First-principles data

PBEsol gives ordered SnS₀.₅Te₀.₅ (Pm, no. 6) ((010) biaxial strain, ε = +1.5%) a length of lattice vector a of 4.508 Å, a lattice parameter b of 4.192 Å, a cell parameter along the c axis of 6.298 Å, a calculated density of 5.568 g/cm3, a mean distance to the closest neighbouring atom of 2.761 Å and a minimum distance from S to its nearest neighbors of 2.629 Å. r2SCAN gives N2 Ta1 Zr1 (P-6m2, no. 187) (constrained to the ZrMoN₂ lattice) a near-Fermi-level density of states (DOS, window half-width ≈ 0.2 eV) of 0.431 states/eV per atom and a ⟨vF⟩ of 6.446 10⁵ m/s.